| Crystal | Symmetry | Functional | Result |
|---|---|---|---|
| Cu5AlP | No. 123 | r2SCAN meta-GGA | unscreened plasma frequency 6.45 eV; square root of the mean-square Fermi velocity 8.41 ×10⁵ m/s; product of electrical resistivity ρ and carrier mean free path λ 10.4 ×10⁻¹⁶ Ω m²; smallest principal plasma frequency 6.45 eV; Drude plasma energy (maximum over directions) 6.46 eV; resistivity–mean free path product along the best axis 10.4 ×10⁻¹⁶ Ω m² |
| Rb2TiI4Cl2 | No. 12 | r2SCAN+rVV10 | calculated smallest direct band-gap energy Eg,dir 1.20 eV; calculated fundamental gap including spin–orbit effects 1.07 eV |